Calculated properties

| formula | space group | case | functional | remark | E_f [eV/atom] |
|---|---|---|---|---|---|
| cubic PbZrO3 | Pm-3m | started as Pmmm | PBE | - | -2.44 |
| InPN2 | P3m1 | - | SevenNet-l3i5 (machine-learned potential) | doubtful: it relaxed to a cell whose proportions differ from the given one's by over 8% | 0.46 |
| BiGaS3 | R3c, #161 | - | r²SCAN | doubtful: it includes the strain energy of another functional's geometry | -0.49 |
| CsGeIBr2 | P4/mmm, #123 | - | r2SCAN+D3(BJ) | doubtful: it includes the strain energy of another functional's geometry | -1.31 |
| trilithium antimonide (Li3Sb) | P4/mmm, #123 | - | AM05 | - | -0.44 |
| MgCdZn2O4 | P3m1, #156 | - | PBEsol | doubtful: it includes the strain energy of another functional's geometry | -1.61 |
| Mg2La | Immm | - | r²SCAN | - | -0.08 |
| Ni4GeSi3 | Pm, #6 | - | PBEsol | - | -0.52 |
| In3Ge2 | R-3m | - | MACE-MPA-0 (machine-learned potential) | doubtful: it includes the strain energy of another functional's geometry | 0.17 |
| Ca2PbTiO6 | I4/m, #87 | - | PBE | - | -2.34 |
| KBiNb2O6 | P4/mmm, #123 | - | PBEsol | - | -2.12 |
| La2Pd3IrSn4 | P4mm, #99 | - | AM05 | doubtful: it includes the strain energy of another functional's geometry | -0.75 |
| NaLaHf2O6 | I-42m, #121 | - | r²SCAN | - | -3.61 |
| PdAg3 | Pnnm | - | PET-OMat-S (machine-learned potential) | - | -0.05 |
| Co3Au3Sn2 | R-3m, #166 | - | LDA | doubtful: it includes the strain energy of another functional's geometry | 0.17 |
| TaWCr3Fe | P-3m1, #164 | - | PBE | - | -0.05 |